- HfPbO₂S (P4/mmm): PBEsol (remark: without LO-TO splitting) ω_max(Γ) 455 cm^-1
- Al₂In₃As₂Sb₃ (R3m): PET-OMAD-S (machine-learned potential) bulk modulus K 49 GPa
- NbTaP₂ (P3m1): PBE atomic volume 20 Å3/atom
- Cd2SSe (Cm): Stillinger-Weber (force field) atomic volume 26 Å3/atom
- TaLuO₄ (P4̄m2): MACE-MPA-0 (machine-learned potential) (remark: without LO-TO splitting) ω_max(Γ) 656 cm^-1
- Ni4AgCuSn2 (R3m): WC density of states N(E) averaged over approximately E_F ± 0.2 eV 0.539 states/eV per atom
- ZnSiO₃ (Ibam): PBEsol lattice parameter along the a axis 9.372 Å, unit-cell edge length b 10.92 Å, lattice parameter c 5.496 Å, crystal density 3.341 g/cm3, average nearest-neighbor distance ⟨d_NN⟩ 1.691 Å, smallest first-neighbour distance of silicon 1.628 Å [expt.: ZnSiO3 (amorphous): density = 3.86 g/cm³ (glass)]
- KSbO₂ (R3̄m): SevenNet-0 (machine-learned potential) wavenumber of the lowest-lying optical phonon at the Brillouin zone centre (negative if imaginary) -195.3 cm^-1
- In₈TeSeS₆ (Cm), -0.5% biaxial strain in the (010) plane: r²SCAN hole conductivity effective mass (directional harmonic mean) 0.854 mₑ
- Pt₂BaSe₃ (P4₁2₁2): PBE formation energy -0.9 eV/atom
- InAlO3 (Pm-3m): SevenNet-0 (machine-learned potential) atomic volume 10 Å3/atom
- Ti₂SrPbO₆ (Amm2), on the lattice of BaSrTi2O6: PBEsol (remark: without LO-TO splitting) ω_max(Γ) 693 cm^-1